{"formula": "Co2Si/3C-SiC(110) stack", "xc": "r²SCAN with HSE06 band edges", "remark": "this method failed its lab check", "Schottky barrier height for electrons [eV]": 0.57, "Schottky barrier height for holes [eV]": 1.66}